Calculated properties

trimanganese dinitride (Mn₃N₂), slab cut parallel to the (101) plane, ~11 Å thick, outermost Mn replaced by Co by HSE06 hybrid DFT → density of states within about 0.2 eV of the Fermi level 0.215 states/eV per atom, spin polarisation near the Fermi level 7.66 %, largest spin moment on one atom 3.273 μB